PET-MAD-S 1.6 (machine-learned potential) gives Ag2Au3Zn (space group No. 65) (-1.5% strain along the [100] axis, no transverse cell relaxation) an E_strain of 1.589 meV/atom and a uniaxial tensile stress (negative in compression) of -2.014 GPa.

r2SCAN meta-GGA predicts that rhombohedral perovskite AlBiO3 (uniaxially strained by -2.4% along [11-20]) has an E_strain of 4.702 meV/atom and a uniaxial tensile stress (negative in compression) of -5.620 GPa.

MACE-MPA-0 (machine-learned potential) predicts that O8TiV3 (space group No. 6) (+1.2% [100]/[010] shear strain) has an E_strain of 0.141 meV/atom and a tangential stress of 0.220 GPa.

DFT (PBEsol) predicts that wurtz-stannite CZGeSe (under biaxial strain of -0.8% in the (100) plane) has an E_strain of 1.108 meV/atom and an avg. in-plane stress (+ = tension) of -0.971 GPa.